First-principles data

Task: estimate the DFT (r2SCAN) result for the tetragonal RbK2PdF5 (100) surface [P4/mbm, No. 127] (K-terminated, with 2 F beneath, from the bulk band edges).
Answer: ionisation energy 5.63 eV

Q: What does hybrid DFT (HSE06) give for the trigonal Na2BaMg(PO4)2 (0001) surface [P-3, No. 147] (terminated by half a layer of Ba, with O beneath, from the bulk band edges)?
A: The ionisation energy is 6.32 eV.

Task: estimate the hybrid DFT (HSE06) result for the luzonite-type In0.25Ga0.75As (210) surface (As-terminated, with 2 Ga beneath, from the bulk band edges).
Answer: ionisation energy 5.00 eV

Q: What does r2SCAN+rVV10 give for the (201) surface of As2Se3 [C2/m] (ending in Se over Se and As, from the bulk band edges)?
A: The ionisation energy is 5.34 eV.